We ran r2SCAN on an O atom (bonded to 1 In, 1 Ga and 2 Zn; 2.92 Å from the defect) at interstitial H (charge +1; as a hydroxyl; nearest metals Zn at 2.5 Å, In at 2.6 Å, In at 2.6 Å, In at 2.7 Å and Ga at 2.9 Å) in amorphous InGaZnO4 of low density (5.53 g/cm³) (remark: such values missed their lab check; a learned potential made the glass; the sign means little, as η is near 1) and found that its ¹⁷O NMR quadrupolar coupling parameter C_Q is -2.90 MHz and its electric field gradient asymmetry parameter is 0.96.
When the reaction CH2C(O)CHC(CH)O* → CH2C(O)CHC(C)O* + H* on Mo(321) is calculated with harmonic transition-state theory on optB88-vdW//rev-vdW-DF2 (remark: the same calculation in rev-vdW-DF2 missed its lab check on barriers), the log10 k_f(200 °C) in s⁻¹ is 10.5, the log10 k_f(300 °C) in s⁻¹ is 11.0, the log10 k_f(400 °C) in s⁻¹ is 11.4 and the log10(k_rev/s⁻¹) at 300 °C, per site at unit coverages is 4.6.
We ran PBEsol on rescaled r²SCAN geometries on a freestanding 0.41-nm-thick (111)-oriented thin film of copper in Fm-3m (2 ML, T = 300 K, I ∥ [1-21]) (remark: not checked against measurements) and found that its conductance per unit width in the ballistic limit (Fermi energy shifted by -0.2 eV) is 5.78 G₀/nm, its conductance per unit width in the ballistic limit (Fermi energy shifted by -0.1 eV) is 6.37 G₀/nm, its conductance per unit width in the ballistic limit (Fermi energy shifted by +0.1 eV) is 6.74 G₀/nm and its conductance per unit width in the ballistic limit (Fermi energy shifted by +0.2 eV) is 6.97 G₀/nm.
We ran HSE06 (relaxed in HSE06) on an O vacancy binding two H atoms in amorphous In-Ga-Zn-O (In:Ga:Zn = 5:1:6) (mean value over the sites) (remark: a learned potential made the glass; not checked against measurements; a larger cell would probably lower r2SCAN's barrier at some sites) and found that its lowest single-hop activation energy E_a for hydroxyl formation by one of two metal-bound H, the other staying on a metal (charge 0) is 1.31 eV and its lowest single-step barrier for H2 formation from two metal-bound H atoms in charge state 0 is 1.48 eV.